{"compound": "Ca2Nb2O7", "space_group": "C2/m", "system": "+1% biaxial strain in the (001) plane", "method": "HSE06", "calculated smallest direct gap [eV]": 5.830}